Computed values

Measurements on CaFeSi2O6 (C2/c) find a bulk modulus of 120 GPa (hedenbergite). Within r2SCAN+U, clinopyroxene CaFeSi2O6 is found to have a pressure coefficient dω/dp of the highest optical phonon of 5.6 cm-1/GPa, a mode Grüneisen parameter of the highest-frequency phonon of 0.60 and a bulk modulus of elasticity of 112 GPa.
Within DFT (r2SCAN), CuIn3P2S2 [No. 115] is found to have a pressure coefficient dω/dp of the highest optical phonon of 5.6 cm-1/GPa, a mode Grüneisen parameter of the highest-frequency phonon of 1.15, a min. Grüneisen γ (modes ≥ 50 cm-1) of -1.1 and a bulk modulus of elasticity of 70 GPa.